DFT results

When CdSnO3 (perovskite type, Pnma) is measured, the density is 7.615 g/cm³ (X-ray cell volume).
Task: estimate the DFT-r2SCAN result for ilmenite cadmium metastannate (R$\bar{3}$, rhombohedral).
Answer: density 7.13 g/cm³, energy relative to the most stable decomposition products 1 meV per atom and E$_{coh}$ 4.21 eV atom⁻¹

Q: What does DFT-r2SCAN give for orthorhombic Sr$_{8}$O$_{7}$(O$_{2}$) (Immm, orthorhombic) (treated as non-magnetic)?
A: The density is 4.86 g/cm³ and the E$_{coh}$ is 5.12 eV atom⁻¹.

Task: estimate the rev-vdW-DF2 result for monoclinic Ta(NS$_{2}$)$_{8}$(AsF$_{6}$)$_{7}$F$_{6}$ (C2/m, monoclinic).
Answer: density 2.90 g/cm³ and energy relative to the most stable decomposition products 64 meV per atom

Q: What does r2SCAN+rVV10 give for CdC6O4N2H2 (P21/c)?
A: The density is 2.86 g/cm³, the energy relative to the most stable decomposition products is 202 meV per atom and the E$_{coh}$ is 5.43 eV atom⁻¹.

Q: What does vdW-DF-cx give for rhombohedral AlGeSe (R$\bar{3}$m, rhombohedral)?
A: The density is 4.08 g/cm³ and the energy relative to the most stable decomposition products is 10 meV per atom.

Experiment gives Ca3AlSb3 (Pnma) a density of 4.14 g/cm³ (orthorhombic, calculated from X-ray cell).
Q: What does DFT-r2SCAN give for orthorhombic Ca$_{3}$AlSb$_{3}$ (Pnma, orthorhombic)?
A: The density is 4.09 g/cm³, the energy relative to the most stable decomposition products is -16 meV per atom and the E$_{coh}$ is 3.52 eV atom⁻¹.

Q: What does r2SCAN+rVV10 give for LaBiO3 (C2/c)?
A: The density is 7.02 g/cm³, the energy relative to the most stable decomposition products is 101 meV per atom and the E$_{coh}$ is 5.55 eV atom⁻¹.

Task: estimate the DFT-r2SCAN result for rhombohedral InZr$_{4}$Te$_{8}$ (R$\bar{3}$m, rhombohedral).
Answer: density 5.56 g/cm³, energy relative to the most stable decomposition products 12 meV per atom, E$_{coh}$ 4.31 eV atom⁻¹ and D(E$_{F}$) 0.39 per eV per atom

Q: What does DFT-r2SCAN give for Ag24OS7F8 (R3)?
A: The density is 7.00 g/cm³, the energy relative to the most stable decomposition products is 55 meV per atom and the E$_{coh}$ is 3.03 eV atom⁻¹.

Task: estimate the r2SCAN+D4 result for Ta2MoTe6 (C2/m).
Answer: density 8.25 g/cm³, energy relative to the most stable decomposition products 20 meV per atom and D(E$_{F}$) 0.27 per eV per atom

Q: What does r2SCAN+rVV10 give for hexagonal Ti$_{4}$SnC$_{3}$ (P6$_{3}$/mmc, hexagonal)?
A: The density is 5.80 g/cm³, the energy relative to the most stable decomposition products is 1 meV per atom, the E$_{coh}$ is 6.73 eV atom⁻¹ and the D(E$_{F}$) is 0.32 per eV per atom.

Q: What does DFT-r2SCAN give for orthorhombic Y$_{4}$Al$_{3}$Si (Imm2, orthorhombic)?
A: The density is 3.99 g/cm³, the energy relative to the most stable decomposition products is 5 meV per atom, the E$_{coh}$ is 4.59 eV atom⁻¹ and the D(E$_{F}$) is 0.49 per eV per atom.

Q: What does DFT-r2SCAN give for monoclinic CaMg$_{11}$Al (C2/m, monoclinic)?
A: The density is 1.81 g/cm³, the energy relative to the most stable decomposition products is 29 meV per atom, the E$_{coh}$ is 1.91 eV atom⁻¹ and the D(E$_{F}$) is 0.39 per eV per atom.

Task: estimate the r2SCAN+rVV10 result for monoclinic Th$_{3}$RuTe$_{2}$ (C2/m, monoclinic).
Answer: density 9.57 g/cm³, energy relative to the most stable decomposition products -6 meV per atom, E$_{coh}$ 6.17 eV atom⁻¹ and D(E$_{F}$) 0.77 per eV per atom

Task: estimate the r2SCAN+rVV10 result for rhombohedral CdIn$_{4}$Bi$_{4}$S (R3m, rhombohedral).
Answer: density 6.77 g/cm³, energy relative to the most stable decomposition products 54 meV per atom, E$_{coh}$ 2.65 eV atom⁻¹ and D(E$_{F}$) 0.03 per eV per atom

Task: estimate the DFT-r2SCAN result for antiperovskite Gd$_{3}$AlC.
Answer: density 7.02 g/cm³, energy relative to the most stable decomposition products -4 meV per atom, E$_{coh}$ 5.05 eV atom⁻¹ and D(E$_{F}$) 0.08 per eV per atom